Within DFT (r2SCAN), orthorhombic Nb2NiRh3 (Cmmm, #65) is found to have a mean interband ε2 from 800 to 2500 nm of 45.
tetragonal LaPtGa3 (I-4m2, #119) was studied in DFT (r2SCAN), where its mean interband ε2 from 800 to 2500 nm equals 30.
rhombohedral HfNi4Al3 (R-3m, #166) was studied in DFT (r2SCAN), where its mean interband ε2 from 800 to 2500 nm equals 26.
Within DFT (r2SCAN), orthorhombic YPdPtAu (Pmmm, #47) is found to have a mean interband ε2 from 800 to 2500 nm of 24.
Within DFT (r2SCAN), monoclinic Ca3Ag2Sn4 (C2/m, #12) is found to have a mean interband ε2 from 800 to 2500 nm of 11.
Within DFT (r2SCAN), orthorhombic Hf4Zn3Ga (Pmmm, #47) is found to have a mean interband ε2 from 800 to 2500 nm of 39.
Within DFT (r2SCAN), SrCu9Si4 (I4/mcm) is found to have a mean interband ε2 from 800 to 2500 nm of 40.
Within DFT (r2SCAN), orthorhombic Zr3Al5 (Pmmm, #47) is found to have a mean interband ε2 from 800 to 2500 nm of 30.
orthorhombic Ta3Ru4Sn (Pmmm, #47) was studied in DFT (r2SCAN), where its mean interband ε2 from 800 to 2500 nm equals 20.
NbRhZn (Imm2) was studied in DFT (r2SCAN), where its mean interband ε2 from 800 to 2500 nm equals 34.
Within DFT (r2SCAN), rhombohedral Sc4Pt2Ag (R-3m, #166) is found to have a mean interband ε2 from 800 to 2500 nm of 31.
SrRh3Si7 (R-3c) was studied in DFT (r2SCAN), where its mean interband ε2 from 800 to 2500 nm equals 20.
tetragonal Sr2La4Bi3O2 (I4/mmm, #139) was studied in r²SCAN+rVV10, where its mean interband ε2 from 800 to 2500 nm equals 11.
tetragonal MgTa3Ru4 (I4/mmm, #139) was studied in DFT (r2SCAN), where its mean interband ε2 from 800 to 2500 nm equals 28.
Within DFT (r2SCAN), hexagonal TiNbSn (P6_3/mmc, #194) is found to have a mean interband ε2 from 800 to 2500 nm of 34.
Within DFT (r2SCAN), rhombohedral Sc2MgAu4Al (R-3m, #166) is found to have a mean interband ε2 from 800 to 2500 nm of 41.
orthorhombic Ti2Rh5Al (Pbam, #55) was studied in DFT (r2SCAN), where its mean interband ε2 from 800 to 2500 nm equals 36.
rhombohedral PaHSeBr (R3m, #160) was studied in r²SCAN+rVV10, where its mean interband ε2 from 800 to 2500 nm equals 2.3.
Within DFT (r2SCAN), SmCoGa5 (P4/mmm) is found to have a mean interband ε2 from 800 to 2500 nm of 28.
Within DFT (r2SCAN), Ba3Sn5 (Cmcm) is found to have a mean interband ε2 from 800 to 2500 nm of 18.
Within DFT (r2SCAN), tetragonal TiRhPtAl (I-4m2, #119) is found to have a mean interband ε2 from 800 to 2500 nm of 27.
Cu3Ag (C2/m) was studied in DFT (r2SCAN), where its mean interband ε2 from 800 to 2500 nm equals 19.
Within DFT (r2SCAN), orthorhombic CaRu2CP (Cmcm, #63) is found to have a mean interband ε2 from 800 to 2500 nm of 26.
Sc4Co3Pt (Pmmm) was studied in DFT (r2SCAN), where its mean interband ε2 from 800 to 2500 nm equals 14.